First-principles data

Task: estimate the ωB97X-D3(BJ) result for gaseous SnH2(NMe3) (name: dihydrido(trimethylamine)tin).
Answer: zero-point energy 3.707 eV

Task: estimate the ωB97X-D3(BJ) result for gaseous AlFCl⁺ (singlet, cation of: chlorofluoroaluminium).
Answer: zero-point energy 0.120 eV

Task: estimate the ωB97X-D3(BJ) result for gaseous ZrCpF2 (name: (cyclopentadienyl)difluorozirconium).
Answer: zero-point energy 2.405 eV

Q: What does ωB97X-D3(BJ) give for gaseous Mo(NtBu)Br2⁻ (quartet, anion of: dibromo(tert-butylimido)molybdenum) (remark: a ground state's spin is unsure)?
A: The zero-point energy is 3.468 eV.

Q: What does ωB97X-D3(BJ) give for gaseous BHEt⁺ (singlet, cation of: ethylhydridoboron)?
A: The zero-point energy is 2.044 eV.

Q: What does ωB97X-D3(BJ) give for gaseous AlCl2(OSiH3)⁻ (doublet, anion of: dichloro(siloxo)aluminium)?
A: The zero-point energy is 0.882 eV, the lowest harmonic wavenumber is 26 cm-1 and the highest harmonic wavenumber is 2204 cm-1.

Q: What does ωB97X-D3(BJ) give for gaseous CoBr2⁺ (quintet, cation of: cobalt dibromide) (remark: a ground state's spin is unsure)?
A: The zero-point energy is 0.043 eV.

Task: estimate the ωB97X-D3(BJ) result for gaseous MnI2⁺ (quintet, cation of: manganese diiodide).
Answer: zero-point energy 0.036 eV

Q: What does ωB97X-D3(BJ) give for gaseous SiMe2(NH2)2⁺ (doublet, cation of: diaminodimethylsilane)?
A: The zero-point energy is 3.445 eV.

Q: What does ωB97X-D3(BJ) give for gaseous Ir(dmae)2⁻ (singlet, anion of: bis(2-dimethylaminoethoxo)iridium) (remark: more diffuse functions might bind the anion more; the ion is at best metastable)?
A: The zero-point energy is 7.883 eV.

Q: What does ωB97X-D3(BJ) give for gaseous Sr(C5Me5) (name: (pentamethylcyclopentadienyl)strontium)?
A: The zero-point energy is 6.038 eV.

Q: What does ωB97X-D3(BJ) give for gaseous SeHI (name: hydridoiodoselenium)?
A: The zero-point energy is 0.218 eV.

Task: estimate the ωB97X-D3(BJ) result for gaseous SnCl3(SMe) (name: trichloro(methanethiolato)tin).
Answer: zero-point energy 1.183 eV

Task: estimate the ωB97X-D3(BJ) result for gaseous Mo(PMe3)2⁻ (sextet, anion of: bis(trimethylphosphine)molybdenum) (remark: a ground state's spin is unsure; more diffuse functions might bind the anion more; the ion is at best metastable).
Answer: zero-point energy 6.214 eV

Q: What does ωB97X-D3(BJ) give for gaseous GaCl2(NSi2H6) (name: dichloro(disilylamido)gallium)?
A: The zero-point energy is 1.648 eV.

Task: estimate the ωB97X-D3(BJ) result for gaseous W(C6H6)(CO)3⁺ (doublet, cation of: (benzene)tricarbonyltungsten).
Answer: zero-point energy 3.503 eV

Q: What does ωB97X-D3(BJ) give for gaseous AsHF2 (name: difluoroarsine)?
A: The zero-point energy is 0.345 eV.

Task: estimate the ωB97X-D3(BJ) result for gaseous BMeF2 (name: difluoro(methyl)borane).
Answer: zero-point energy 1.266 eV, lowest harmonic wavenumber 124 cm-1 and highest harmonic wavenumber 3170 cm-1

Task: estimate the ωB97X-D3(BJ) result for gaseous Zn(OSiMe3)2 (name: bis(trimethylsiloxo)zinc).
Answer: zero-point energy 6.306 eV

Q: What does ωB97X-D3(BJ) give for gaseous HfCl3(Me-amd)⁻ (doublet, anion of: trichloro(N,N'-dimethylacetamidinato)hafnium)?
A: The zero-point energy is 3.617 eV.

Task: estimate the ωB97X-D3(BJ) result for gaseous SnMe2(vinyl)⁻ (singlet, anion of: dimethyl(vinyl)tin).
Answer: zero-point energy 3.017 eV

Q: What does ωB97X-D3(BJ) give for gaseous GeH2(SMe2) (name: (dimethyl sulfide)dihydridogermanium)?
A: The zero-point energy is 2.511 eV.

Task: estimate the ωB97X-D3(BJ) result for gaseous NbO2Cl⁺ (doublet, cation of: chlorodioxoniobium).
Answer: zero-point energy 0.174 eV

Task: estimate the ωB97X-D3(BJ) result for gaseous Ti(vinyl)(OMe)3⁻ (doublet, anion of: trimethoxo(vinyl)titanium).
Answer: zero-point energy 4.431 eV

Q: What does ωB97X-D3(BJ) give for gaseous Sb(NMe2)3 (name: tris(dimethylamido)antimony)?
A: The zero-point energy is 6.729 eV.

Q: What does ωB97X-D3(BJ) give for gaseous HfCp(OMe)⁻ (doublet, anion of: (cyclopentadienyl)(methoxo)hafnium)?
A: The zero-point energy is 3.352 eV.

Task: estimate the ωB97X-D3(BJ) result for gaseous ZrFCl3⁺ (doublet, cation of: trichlorofluorozirconium).
Answer: zero-point energy 0.155 eV, lowest harmonic wavenumber 64 cm-1 and highest harmonic wavenumber 748 cm-1

Q: What does ωB97X-D3(BJ) give for gaseous AlI⁻ (doublet, anion of: aluminium monoiodide)?
A: The zero-point energy is 0.015 eV and the harmonic wavenumber is 244 cm-1.

Q: What does ωB97X-D3(BJ) give for gaseous B(NMe2)2⁺ (singlet, cation of: bis(dimethylamido)boron)?
A: The zero-point energy is 4.679 eV.

Q: What does ωB97X-D3(BJ) give for gaseous HfF(NH2)⁺ (doublet, cation of: amidofluorohafnium)?
A: The zero-point energy is 0.726 eV, the lowest harmonic wavenumber is 156 cm-1 and the highest harmonic wavenumber is 3602 cm-1.

Q: What does ωB97X-D3(BJ) give for gaseous Mo(NtBu)2Cl2⁻ (doublet, anion of: bis(tert-butylimido)dichloromolybdenum)?
A: The zero-point energy is 6.957 eV.

Q: What does ωB97X-D3(BJ) give for gaseous Si(CF3)Cl3⁺ (doublet, cation of: trichloro(trifluoromethyl)silane)?
A: The zero-point energy is 0.552 eV, the lowest harmonic wavenumber is 48 cm-1 and the highest harmonic wavenumber is 1388 cm-1.